Calculated properties

amorphous InGaZnO₄, O atom (bonded to 1 In, 2 Ga and 1 Zn; 3.07 Å from the defect) at interstitial H (charge -1; as H on metal; nearest metals In at 1.9 Å, In at 2.2 Å, Ga at 2.6 Å, Ga at 2.6 Å and Zn at 2.8 Å) | r2SCAN (remark: not checked against measurements; a learned potential made the glass; usually not the lowest form at this charge; without the cell's charged background, about 0.2 eV higher per unit of positive charge; with the core hole its sign may differ) | O 1s XPS binding energy shift (initial-state approximation) referenced to the mean of all O sites in the defect-free film 0.63 eV | change in the atom's initial-state O 1s binding energy on introducing the defect 0.27 eV